rev-vdW-DF2 predicts that TiH(N(CH3)2)2Cl adsorbed on Al-terminated γ-TiAl(110) has a nearest-neighbour distance from adsorbate Ti to surface Ti of 2.79 Å, a nearest surface Al distance from adsorbate Ti of 2.90 Å, a nearest surface Al distance from adsorbate N of 1.98 Å, a nearest surface Ti distance from adsorbate H of 1.92 Å, a nearest surface Al distance from adsorbate H of 2.00 Å and a d_max(Ti-N) within the adsorbate of 2.15 Å.
rev-vdW-DF2 predicts that Ti(CH3CH(CH2)CH3)F3 on the Al termination of Al3Ti(110) has a nearest-neighbour distance from adsorbate Ti to surface Ti of 2.64 Å, a nearest surface Al distance from adsorbate Ti of 2.76 Å, a nearest surface Al distance from adsorbate C of 2.19 Å, a nearest surface Al distance from adsorbate F of 1.86 Å, an adsorbate Ti–C bond length of 2.34 Å and an adsorbate Ti–H bond length of 2.10 Å.